When TiBiFe2O6 (space group R3, No. 146) is calculated with r²SCAN (remark: not the ground state), the density of states within about 0.2 eV of the Fermi energy is 0.474 states/eV per atom, the spin polarisation near the Fermi level is -100 % and the max. atomic spin moment m_s is 3.919 μ_B.